Calculated properties

1. Pt2Ni3Si2 (space group C2/m): r²SCAN DOS within ~0.4 eV of EF 0.510 states/eV per atom, G_Hill 68.31 GPa, E_VRH 186.0 GPa, Poisson's ratio (Hill) 0.362, isotropic aggregate VP 5.129 km/s, polycrystalline transverse sound velocity 2.389 km/s
2. SrAgBi (110) surface (space group F-43m), film 10.0 angstroms in thickness: TM (remark: doubtful: it includes the strain energy of another functional's geometry) specific surface energy 0.67 J m-2
3. CdHg2Zn3S6 (space group P3m1), neutral Cd interstitial, 48-atom cell: HSE theoretical maximum bandgap in the neighbourhood of the Fermi energy 0.813 eV, theoretical occupied-unoccupied gap 0.813 eV
4. AuCu2 (space group I41/amd), (001) surface, 5.7 Å film: GGA-PBEsol specific surface energy 1.34 J m-2
5. Mg2RuCoSb2 (space group C2/c), neutral Ru antisite on the Sb site, vs. pure elements, 24 atoms/cell: r²SCAN (remark: doubtful: it includes the strain energy of another functional's geometry) formation enthalpy 2.35 eV
6. CdZn3Se3Te (space group P3m1), (11-20) surface, 8.2 Å film: HSE nearest-neighbor distance averaged over all atoms 2.472 Å, vertical distance between the film's topmost and bottommost nuclei 7.553 Å, smallest interatomic separation 2.380 Å
7. Ti5Co6Zn (001) surface (space group Immm), film 12.4 angstroms in thickness: GGA-PBEsol magnetization M 0.00 μ_B/atom
8. TiAl3-type VPt3, vanadium-site Sn, sublattice concentration 1/9: BEEF-vdW DOS within ~0.4 eV of EF 0.923 states/eV per atom, spin polarization P close to the Fermi level 18.95 %, total spin magnetic moment of the cell 4.205 μB, largest atomic spin magnetic moment 0.813 μB
9. hexagonal tungsten carbide, W-site Ti, sublattice concentration 1/18: vdW-DF2 (remark: doubtful: it includes the strain energy of another functional's geometry) ΔE_sub -0.18 eV
10. NbW4Si10 (space group I4/mmm): LAK DOS within ~0.4 eV of EF 0.164 states/eV per atom
11. Sr2LaAg6, (10-10) film, about 14 Å thick ({11-20} on the underlying hexagonal axes): r²SCAN vacuum work function 3.20 eV
12. HfCo4Ge6 (space group I-42m), (001) surface, 12.8 Å film: GAM vacuum work function 4.71 eV
13. MgCdSe2 (010) surface (space group Cm), film 10.6 angstroms in thickness: GGA-PBEsol theoretical direct gap Eg,dir 1.904 eV
14. Zr6Cu2PN (space group C2/m): GGA-PBEsol isotropic aggregate VP 5.593 km/s, polycrystalline transverse sound velocity 2.913 km/s, Debye temperature from elastic constants 373.5 K
15. UNi4Zn (space group F-43m), Lu substituting for U, 1 in 4: GGA-PBEsol DOS within ~0.4 eV of EF 1.043 states/eV per atom
16. Be4CoAl (space group F-43m), neutral Be antisite on the Al site, supercell size: 48 atoms: r²SCAN theoretical maximum bandgap in the neighbourhood of the Fermi energy 0.491 eV, theoretical occupied-unoccupied gap 0.000 eV